Q: What does PBEsol give for TiNbC2 (R3m, rhombohedral)?
A: The elastic constant C13 is 150.9 GPa, the elastic constant C33 is 616.9 GPa, the elastic constant C44 is 130.2 GPa, the Poisson's ratio (Hill average) is 0.260, the longitudinal speed of sound in a polycrystal is 8.728 km/s and the transverse speed of sound in a polycrystal is 4.968 km/s.

Q: What does HSE06+D3(BJ) give for WMo3S8 (P-6m2)?
A: The elastic constant C13 is 12.96 GPa, the elastic constant C33 is 82.89 GPa, the elastic constant C44 is 28.73 GPa and the Poisson's ratio (Hill average) is 0.197.

Q: What does PBEsol give for MnCo2AuN (P4/mmm, tetragonal)?
A: The elastic constant C13 is 126.8 GPa, the elastic constant C33 is 324.1 GPa, the elastic constant C44 is 72.03 GPa, the largest spin moment on one atom is 2.831 μB, the Poisson's ratio (Hill average) is 0.311 and the longitudinal speed of sound in a polycrystal is 5.429 km/s.

Q: What does PBEsol give for LaNiZnGa (R3m)?
A: The elastic constant C13 is 60.44 GPa, the elastic constant C33 is 94.79 GPa, the elastic constant C44 is 23.33 GPa, the Drude plasma energy (mean over directions) is 4.051 eV, the Drude plasma energy (in the basal plane) is 4.439 eV and the Drude plasma energy (along c) is 3.134 eV.